First-principles data

* glassy InGaZnO<sub>4</sub>, H atom (neighbours Ga at 1.59 Å (which has 3 O), Zn at 1.88 Å (3 O); nearest O at 2.64 and 2.76 Å) at an O vacancy with one H 3.5 Å away (charge 0; as H on metal; the missing O was bonded to 1 In, 1 Ga and 2 Zn; the metals nearest to the vacant site are Zn at 1.6 Å, Ga at 2.1 Å, Zn at 2.2 Å, Zn at 2.2 Å and Zn at 3.6 Å): HSE06 on r2SCAN geometries (remark: a learned potential made the glass; this form is never the stable one in HSE06) net s spin on the atom (in its PAW sphere) 0.001 electrons